{"compound": "gas-phase DEA pathway from IrO(OH)₂ to the fragment anion OH⁻ and its neutral counterpart IrO(OH)", "method": "PBE0-D3(BJ)//ωB97X-D3(BJ)", "remark": "not checked against measurements", "thermochemical threshold at 0 K [eV]": 1.51}
{"compound": "gas-phase dissociative electron attachment e⁻ + SbH2Et → SbHEt + H⁻", "method": "B2GP-PLYP-D3(BJ)//ωB97X-D3(BJ)", "remark": "not checked against measurements", "thermochemical threshold at 0 K [eV]": 2.22}
{"compound": "gas-phase reaction e + Si(CF₃)₃ → Si(CF₃)₂⁺ + CF₃⁻ + e (ion-pair formation, rearranged cation)", "method": "B2GP-PLYP-D3(BJ)//ωB97X-D3(BJ)", "remark": "not checked against measurements", "thermochemical threshold at 0 K [eV]": 8.37}
{"compound": "electron-impact ion-pair formation from gas-phase TaF₃(NH₂) yielding TaF₃⁺ and NH₂⁻", "method": "B2GP-PLYP-D3(BJ)//ωB97X-D3(BJ)", "remark": "not checked against measurements", "thermochemical threshold at 0 K [eV]": 11.26}
{"compound": "the gas-phase ion-pair formation e⁻ + CpH → Cp⁺ + H⁻ + e⁻", "system": "parent molecule: cyclopentadiene", "method": "PBE0-D3(BJ)//ωB97X-D3(BJ)", "remark": "not checked against measurements", "thermochemical threshold at 0 K [eV]": 10.98}
{"compound": "electron-induced heterolytic cleavage CH₂OH → HCHO⁺ + H⁻ in the gas phase", "system": "parent molecule: hydroxymethyl radical", "method": "r2SCAN-D4//ωB97X-D3(BJ)", "remark": "not checked against measurements", "thermochemical threshold at 0 K [eV]": 11.33}
{"compound": "the gas-phase ion-pair formation e⁻ + InH2(OH2) → InH(OH2)⁺ + H⁻ + e⁻", "method": "B2GP-PLYP-D3(BJ)//ωB97X-D3(BJ)", "remark": "not checked against measurements", "thermochemical threshold at 0 K [eV]": 8.05}
{"compound": "gas-phase ion-pair formation e⁻ + GeMe(NH2) → Ge(NH2)⁺ + CH3⁻ + e⁻", "method": "ωB97M-V//ωB97X-D3(BJ)", "remark": "not checked against measurements", "thermochemical threshold at 0 K [eV]": 9.45}
{"compound": "gas-phase dissociative ionization e⁻ + GeMe3(O2CH) → GeMe2(O2CH)⁺ + CH3 + 2 e⁻", "method": "B2GP-PLYP-D3(BJ)//ωB97X-D3(BJ)", "remark": "not checked against measurements", "thermochemical threshold at 0 K [eV]": 9.50}
{"compound": "gas-phase dissociative ionization e⁻ + HfF4(SMe2) → HfF3(SMe2)⁺ + F + 2 e⁻", "method": "PBE0-D3(BJ)//ωB97X-D3(BJ)", "remark": "not checked against measurements", "thermochemical threshold at 0 K [eV]": 12.47}
{"compound": "Sb–Br bond cleavage on electron attachment to gas-phase SbBr giving Br⁻ and neutral Sb", "method": "CCSD(T)//ωB97X-D3(BJ)", "remark": "not checked against measurements", "thermochemical threshold at 0 K [eV]": -0.79}
{"compound": "the gas-phase dissociative electron attachment e⁻ + WH4 → WH3⁻ + H", "method": "r2SCAN-D4//ωB97X-D3(BJ)", "remark": "not checked against measurements", "thermochemical threshold at 0 K [eV]": 2.10}
{"compound": "electron-induced loss of a singly charged iodine cation from gas-phase BOI leaving neutral BO and 2 free electrons", "method": "r2SCAN-D4//ωB97X-D3(BJ)", "remark": "not checked against measurements", "thermochemical threshold at 0 K [eV]": 13.92}
{"compound": "Cl⁻ production by DEA to gas-phase ZnCl₂(PH₃) with ZnCl(PH₃) as the neutral fragment", "method": "ωB97M-V//ωB97X-D3(BJ)", "remark": "not checked against measurements", "thermochemical threshold at 0 K [eV]": 0.96}
{"compound": "gas-phase dissociative electron attachment e⁻ + AlH(tBu) → AlH⁻ + tBu", "method": "PBE0-D3(BJ)//ωB97X-D3(BJ)", "remark": "not checked against measurements", "thermochemical threshold at 0 K [eV]": 1.12}
{"compound": "ScCl⁺ formation from gas-phase ScOCl (e⁻ + ScOCl → ScCl⁺ + O + 2e⁻)", "method": "ωB97M-V//ωB97X-D3(BJ)", "remark": "not checked against measurements; unsure, as CCSD(T) disagrees", "thermochemical threshold at 0 K [eV]": 13.37}
{"compound": "the gas-phase ion-pair formation e⁻ + Mo(NtBu)(NMe2)2 → Mo(NMe2)2⁻ + NtBu⁺ (rearranged) + e⁻", "method": "r2SCAN-D4//ωB97X-D3(BJ)", "remark": "not checked against measurements; the double hybrid and the other functionals disagree; a ground state's spin is unsure", "thermochemical threshold at 0 K [eV]": 10.09}
{"compound": "gas-phase ion-pair formation e⁻ + YCl3(NCMe) → YCl3⁻ + MeCN⁺ + e⁻", "system": "NCMe: acetonitrile", "method": "r2SCAN-D4//ωB97X-D3(BJ)", "remark": "not checked against measurements", "thermochemical threshold at 0 K [eV]": 11.44}
{"compound": "gas-phase dissociative ionization e⁻ + Sn(OH)(OiPr) → Sn(OH) + OiPr⁺ (rearranged) + 2 e⁻", "method": "B2GP-PLYP-D3(BJ)//ωB97X-D3(BJ)", "remark": "not checked against measurements", "thermochemical threshold at 0 K [eV]": 9.27}
{"compound": "gas-phase dissociative ionization e⁻ + TiCpMe → TiMe⁺ + Cp + 2 e⁻", "method": "B2GP-PLYP-D3(BJ)//ωB97X-D3(BJ)", "remark": "not checked against measurements", "thermochemical threshold at 0 K [eV]": 10.76}
{"compound": "reaction Fe(CO)₃(OH₂)(g) + e⁻ → Fe(CO)₃⁺(g) + H₂O(g) + 2e⁻", "method": "r2SCAN-D4//ωB97X-D3(BJ)", "remark": "not checked against measurements", "thermochemical threshold at 0 K [eV]": 8.70}
{"compound": "the gas-phase dissociative electron attachment e⁻ + IrCl2Br2 → IrClBr2⁻ + Cl", "method": "B2GP-PLYP-D3(BJ)//ωB97X-D3(BJ)", "remark": "not checked against measurements; a ground state's spin is unsure", "thermochemical threshold at 0 K [eV]": -0.97}
{"compound": "gas-phase ion-pair formation e⁻ + PH2(NHtBu) → PH(NHtBu)⁺ + H⁻ + e⁻", "method": "CCSD(T)//ωB97X-D3(BJ)", "remark": "not checked against measurements", "thermochemical threshold at 0 K [eV]": 9.06}
{"compound": "SbH₂⁺ formation from gas-phase SbH₂Cl (e⁻ + SbH₂Cl → SbH₂⁺ + Cl + 2e⁻)", "method": "r2SCAN-D4//ωB97X-D3(BJ)", "remark": "not checked against measurements", "thermochemical threshold at 0 K [eV]": 12.07}